First-principles data

[Ru(C3H5O3)(H2O)4]2+ (solvent: water) (octahedral, doublet, ligand bound by 1 alcohol OH and 1 carboxyl O, protonated at coordinated alcohol O; ligand, in any protonation state: L-lactate) was studied in B3LYP-D4/C-PCM with 12 explicit outer waters (remark: a structure keeps a stray imaginary mode), where its average distance from ruthenium to the coordinated carboxyl oxygen equals 1.993 Å, its mean bond length from Ru to the ligand's alcohol OH equals 2.071 Å, its mean Ru–O(aqua) distance equals 2.062 Å, its count of donated hydrogen bonds to outer-sphere water equals 9 and its n_HB accepted from outer-shell waters equals 1.